Simulation summary

Q: What does HSE give for ZrO2:Ga,Nb (3.12 and 3.12 cat%, respectively) in the monoclinic P21/c phase (stress-free, Zr30GaNbO64 SQS supercell, one configuration) (remark: not checked against measurements)?
A: The mean optical permittivity is 4.54.